Calculated properties

| Crystal | Space group | Functional | Result |
|---|---|---|---|
| C15H15FN2OS | Cc | r2SCAN+rVV10 | effective mass of electrons 7.40 m₀ |
| Ag3Te2 | Ibam | r2SCAN | free-carrier plasma frequency 3.42 eV; RMS Fermi velocity 5.06 ×10⁵ m/s; bulk resistivity × electron mean free path 23.9 ×10⁻¹⁶ Ω m²; ħω_p,min 1.78 eV; maximum plasma frequency 4.54 eV; figure of merit ρλ along the optimal transport axis 14.4 ×10⁻¹⁶ Ω m² |